Simulation summary

Within GGA-PBEsol, Si substituting for Al (site 4 of 5) in ordered W0.5Mo0.5Al5 (P312) (1 out of 40) is found to have a substitution energy of 0.1 eV.
Ru substituting for Al in A15 AlMo3 (Pm-3n) (1 out of 8) was studied in GGA-PBE, where its substitution energy equals 1.7 eV.